{"compound": "the reaction MoF6* + Zn* → MoF5* + ZnF* on Mo(110)", "method": "r²SCAN+rVV10//rev-vdW-DF2", "remark": "this method puts whole depositions too far uphill; an adsorbed state has a lower form, perhaps behind a barrier", "ΔEr (each adsorbed species calculated separately) [eV]": -1.55}
{"compound": "amorphous SiO2 with 4.1 OH/nm²", "system": "reaction O-H* + O-Zr(NMe2)3* → (O)2Zr(NMe2)2* + HNMe2 (later ligand exchange; following O-H* + Zr(NMe2)4 → O-Zr(NMe2)3* + HNMe2; the grafted Zr is bonded to one O of the surface), 1.45 nm² surface cell", "method": "r²SCAN+rVV10", "remark": "not checked against measurements; may be largely strain; one patch of a glass that a learned potential made; other bonds change too", "reaction energy with products at infinite separation [eV]": -1.07, "ΔE_rxn (adsorbed products, before desorption) [eV]": -1.77, "desorption energy of the volatile product [eV]": 0.70}
{"compound": "reaction dmap* → CH3CHCH2N(CH3)CH3* + O* on Al-terminated θ-CuAl2(001)", "system": "dmap: 1-dimethylamino-2-propoxide", "method": "r²SCAN+rVV10//rev-vdW-DF2", "remark": "not checked against measurements", "ΔEr (each adsorbed species calculated separately) [eV]": -1.19}
{"compound": "CHCHC(CC)CHCHCC* dissociation to CCHC(CC)CHCHCC* + H* at the (0001) surface of ruthenium", "method": "RPBE//rev-vdW-DF2", "remark": "not checked against measurements", "ΔEr (each adsorbed species calculated separately) [eV]": -0.28}
{"compound": "amorphous HfO2 with 6.7 OH/nm²", "system": "reaction O-[C4H12NSi]* + Hf(NMe2)4 → O-Hf(NMe2)3* + [C4H12NSi]NMe2 (Hf(NMe2)4 = tetrakis(dimethylamido)hafnium) at a full inhibitor layer of bis(dimethylamino)dimethylsilane (bound by SiMe2(NMe2)2 + H* → SiC4H12N* + C2H7N; 1.7 per nm²), less one molecule per cell,, 1.19 nm² supercell", "method": "HSE06-D3(BJ)//r²SCAN+rVV10", "remark": "not checked against measurements; one patch of a glass that a learned potential made; other bonds change too; the separated products may be too high", "net reaction energy with reactants and products at infinite separation [eV]": -0.36}
{"compound": "the reaction cyclo[CCCH2CH2CHCHCH2CH]* + O* → cyclo[CCCH2CHCHCHCH2CH]* + OH* on Rh(211)", "method": "r²SCAN+rVV10//rev-vdW-DF2", "remark": "not checked against measurements; the slab's lower magnetic state isn't used", "ΔEr (each adsorbed species calculated separately) [eV]": -0.23}
{"compound": "the reaction chain-C6* → 2 CCC* on Al-terminated γ-TiAl(110)", "system": "chain-C6: a chain of bare carbon atoms", "method": "RPBE//rev-vdW-DF2", "remark": "not checked against measurements", "ΔEr (each adsorbed species calculated separately) [eV]": -0.50}
{"compound": "the reaction SiCl2I2* → SiClI2* + Cl* on Si-terminated tetragonal WSi2(112)", "method": "RPBE//rev-vdW-DF2", "remark": "not checked against measurements; an adsorbate has partly split", "ΔEr (each adsorbed species calculated separately) [eV]": -0.80}
{"compound": "the reaction Al(CH3)Cl2* → AlCl2* + CH3* on Al/Ir-terminated IrAl(110)", "method": "rev-vdW-DF2", "remark": "this method puts whole depositions too far uphill", "ΔEr (each adsorbed species calculated separately) [eV]": -0.18}